Computed values

the gas-phase silylation MoI4 + SiH2Cl2 → Mo(SiHCl2)I3 + HI was studied in transition-state theory with Eckart tunneling on r2SCAN-D4//ωB97X-D3(BJ) (ωB97X-V for some structures) (remark: not checked against measurements), where its log₁₀ of the rate coefficient in cm³ molecule⁻¹ s⁻¹ at 100 °C in the high-pressure limit equals -29.1, its log₁₀ of the rate coefficient in cm³ molecule⁻¹ s⁻¹ at 200 °C in the high-pressure limit equals -26.0, its log₁₀ of the rate coefficient in cm³ molecule⁻¹ s⁻¹ at 300 °C in the high-pressure limit equals -23.9 and its log₁₀ of the rate coefficient in cm³ molecule⁻¹ s⁻¹ at 400 °C in the high-pressure limit equals -22.4.
the exchange reaction MoH(O)$_{2}$Cl(g) + SiH$_{4}$(g) → MoH$_{2}$(O)$_{2}$(g) + SiH$_{3}$Cl(g) was studied in transition-state theory with Eckart tunneling on PBE0-D3(BJ)//ωB97X-D3(BJ) (remark: not checked against measurements), where its log₁₀ of the rate coefficient in cm³ molecule⁻¹ s⁻¹ at 100 °C in the high-pressure limit equals -24.0, its log₁₀ of the rate coefficient in cm³ molecule⁻¹ s⁻¹ at 200 °C in the high-pressure limit equals -21.7, its log₁₀ of the rate coefficient in cm³ molecule⁻¹ s⁻¹ at 300 °C in the high-pressure limit equals -20.2 and its log₁₀ of the rate coefficient in cm³ molecule⁻¹ s⁻¹ at 400 °C in the high-pressure limit equals -19.1.
the gas-phase ligand exchange Ta(N(CH3)2)5 + BH3 → TaH(N(CH3)2)4 + BH2N(CH3)2 was studied in transition-state theory with Eckart tunneling on ωB97M-V//ωB97X-D3(BJ) (remark: not checked against measurements; in ωB97M-V at 300 °C it's limited by collisions, so only an upper bound; overstated, as the saddle lies below the reactants), where its log₁₀ of the rate coefficient in cm³ molecule⁻¹ s⁻¹ at 100 °C in the high-pressure limit equals -9.2, its log₁₀ of the rate coefficient in cm³ molecule⁻¹ s⁻¹ at 200 °C in the high-pressure limit equals -9.2, its log₁₀ of the rate coefficient in cm³ molecule⁻¹ s⁻¹ at 300 °C in the high-pressure limit equals -9.1 and its log₁₀ of the rate coefficient in cm³ molecule⁻¹ s⁻¹ at 400 °C in the high-pressure limit equals -9.1.
the gas-phase protolysis SnCl2 + CH3SH → Sn(CH3S)Cl + HCl was studied in transition-state theory with Eckart tunneling on ωB97M-V//ωB97X-D3(BJ) (remark: this method missed its lab check on rates), where its log₁₀ of the rate coefficient in cm³ molecule⁻¹ s⁻¹ at 100 °C in the high-pressure limit equals -17.0, its log₁₀ of the rate coefficient in cm³ molecule⁻¹ s⁻¹ at 200 °C in the high-pressure limit equals -16.5, its log₁₀ of the rate coefficient in cm³ molecule⁻¹ s⁻¹ at 300 °C in the high-pressure limit equals -16.1 and its log₁₀ of the rate coefficient in cm³ molecule⁻¹ s⁻¹ at 400 °C in the high-pressure limit equals -15.8.